## a-InGaZnO4, In atom (neighbours O at 2.08, 2.17, 2.18, 2.19 and 2.22 Å; nearest metal Zn at 2.92 Å; 2.35 Å from the defect) at an O vacancy (charge +1; the missing O was bonded to 2 In, 1 Ga and 1 Zn; nearest metals Ga at 1.7 Å, In at 2.4 Å, Zn at 2.6 Å, In at 2.8 Å and Zn at 3.2 Å)
LAK on r²SCAN geometries results
remark: a learned potential made the glass; this form is never the stable one in HSE06
net s spin on the atom (in its PAW sphere): 0.015 electrons
net p spin on the atom (in its PAW sphere): 0.014 electrons
net d spin on the atom (in its PAW sphere): 0.007 electrons